Crystal	Space group	Method	Result
MgSiTe3	Pcca	HSE06 hybrid DFT	calculated minimum direct band gap 2.25 eV
MgP2H4	I-4m2	G0W0 with the Bethe-Salpeter equation (from r²SCAN)	G0W0-BSE energy of the first direct exciton 4.34 eV; calculated E$_{b}$ of the optical-gap exciton 1.43 eV